First-principles data

amorphous HfO2 with 6.7 OH per nm², band of the rock of CH3 bonded to Si (the highest in wavenumber of 3 such; 3 modes per cell) at the reacting site after the step O-H* + SiMe3(NMe2) → O-SiMe3* + HNMe2, 1.2 nm² cell | r2SCAN+rVV10 (remark: one small patch, and a learned potential made the glass; the product may have lower forms) | share of the named motion in the band 76 %
bare Ru(0001), band of the skeletal bend at N bonded to two C and Ru (mixed with the skeletal bend at Ru bonded to N and 9 Ru; one mode per cell) at the reacting site after the step SiH3(NiPr2) → SiH3* + NiPr2*, 1.0 nm² cell | r2SCAN+rVV10 (remark: the product may have lower forms) | share of the named motion in the band 64 %
Q³ α-cristobalite SiO$_2$(101) surface (4.9 SiOH nm⁻²), band of the rock of CH3 bonded to Si (mixed with the antisymmetric Si-C stretch of CH3 bonded to Si; the 2nd highest in wavenumber of 3 such; 2 modes per cell) at the reacting site before the step O-SiMe3* + ZnEt2 → O-ZnEt* + SiMe3Et (earlier: SiMe3(NMe2) binds at O-H and loses NMe2 as HNMe2), 1.6 nm² per periodic cell | r2SCAN+rVV10 | share of the named motion in the band 58 %
AlN(0001) with a full mixed monolayer on the first-layer Al atoms (75% NH$_2$, 25% NH$_3$), band of the wag of NH2 bonded to Al (mixed with the torsion of NH2 bonded to Al; the 3rd highest in wavenumber of 4 such; 3 modes per cell), 1.0 nm² per periodic cell | r2SCAN+rVV10 (remark: the slab has an unscreened polarization field) | share of the named motion in the band 41 %
H-passivated Si(100)-2×1 surface made up of H–Si–Si–H dimers, band of the skeletal bend at C bonded to three C and N (mixed with the motion of the slab's own bonds; the lower in wavenumber of 2 such; 3 modes per cell) at the reacting site after the step Si-H* + Mo(NtBu)2(NMe2)2 → Si-Mo(NtBu)2(NMe2)* + HNMe2, 1.2 nm² per periodic cell | r2SCAN+rVV10 (remark: the product may have lower forms) | share of the named motion in the band 23 %
hydroxyl-terminated α-Al$_2$O$_3$(0001) (15.3 μ-OH/nm²), band of the bend of CH bonded to two C and Hf (mixed with the C-C stretch of CH bonded to two C; C-C stretch of CH3 bonded to C; the 3rd highest in wavenumber of 8 such; one mode per cell) at the reacting site after the step O-H* + Hf(MeCp)2Me(OMe) → O-Hf(MeCp)2(OMe)* + CH4, 1.4 nm² per periodic cell | r2SCAN+rVV10 (remark: the product may have lower forms) | share of the named motion in the band 39 %
unpassivated Ge(100) reconstructed into asymmetric dimers with p(2×2) periodicity, band of the rock of CH2 bonded to C and N (mixed with the rock of CH3 bonded to C; N-C stretch of CH3 bonded to N; the higher in wavenumber of 2 such; one mode per cell) at the reacting site after the step Hf(NEtMe)4 → Hf(NEtMe)3* + NEtMe*, 1.3 nm² per periodic cell | r2SCAN+rVV10 (remark: the product may have lower forms) | share of the named motion in the band 25 %